Simulation summary

monoclinic ordered In0.5Ga2.5N2As (Cm), -3% axial strain in the [010] direction
functional: GGA-PBEsol
DOS within ~0.4 eV of EF: 0.086 states/eV per atom
strain energy: 7.143 meV atom⁻¹
axial stress under uniaxial loading (tensile positive): -4.778 GPa

InCuO (P2/c)
functional: GGA-PBEsol
DOS within ~0.4 eV of EF: 0.240 states/eV per atom

tetragonal Al12AgNiRh2 (I4/mmm)
functional: r²SCAN
DOS within ~0.4 eV of EF: 0.328 states/eV per atom

monoclinic PtWS2Te2 (Cm)
functional: GGA-PBEsol
DOS within ~0.4 eV of EF: 0.349 states/eV per atom

FeCoB (Amm2)
functional: GGA-PBE
DOS within ~0.4 eV of EF: 0.885 states/eV per atom
spin polarization near EF: -36.42 %
maximum atom-resolved spin moment: 2.170 μB

rhombohedral Fe3Mn3O8 (R-3m)
functional: r²SCAN
remark: not the ground state
DOS within ~0.4 eV of EF: 0.337 states/eV per atom
spin polarization near EF: -45.12 %
maximum atom-resolved spin moment: 3.901 μB

rhombohedral ZrHfAl4C5 (R3m), -2.4% biaxial strain parallel to (0001)
functional: GGA-PBEsol
DOS within ~0.4 eV of EF: 0.155 states/eV per atom
strain energy: 21.46 meV atom⁻¹
half-trace of the in-plane stress tensor (compression negative): -12.63 GPa

cubic W2CsN6 (Fd-3m), under 10 GPa
functional: r²SCAN
DOS within ~0.4 eV of EF: 0.893 states/eV per atom

rhombohedral RbTe2Se6 (R-3m), under 1 GPa
functional: GGA-PBEsol
DOS within ~0.4 eV of EF: 0.508 states/eV per atom

orthorhombic CuBrCl (Imm2)
functional: LDA
DOS within ~0.4 eV of EF: 0.725 states/eV per atom
maximum atom-resolved spin moment: 0.000 μB

trigonal TaPI (P3m1)
functional: r²SCAN+D3(BJ)
remark: doubtful
DOS within ~0.4 eV of EF: 0.487 states/eV per atom

hexagonal Pb3Pd8Si (P-6m2), under 8 GPa
functional: GGA-PBEsol
DOS within ~0.4 eV of EF: 0.426 states/eV per atom